Calculated properties

crystal	case	functional	remark	isotropic ¹⁷O hyperfine coupling [MHz]	principal ¹⁷O hyperfine value (smallest in size) [MHz]	principal ¹⁷O hyperfine value (middle in size) [MHz]	principal ¹⁷O hyperfine value (largest in size) [MHz]
amorphous phase of InGaZnO₄ (270 K/ps quench)	O atom (neighbours In at 2.09 Å (which has 3 O), In at 2.09 Å (6 O), In at 2.12 Å (6 O); 2.88 Å from the defect) at an O vacancy holding one H (charge 0; as H on metal; the missing O was bonded to 1 In, 1 Ga and 2 Zn; nearest metals Ga at 1.9 Å, Zn at 2.4 Å, Zn at 2.5 Å, In at 2.9 Å and Ga at 3.4 Å)	DFT-r2SCAN	not checked against measurements; a learned potential made the glass; this form is never the stable one in HSE06	-49.2	-38.3	-38.9	-70.3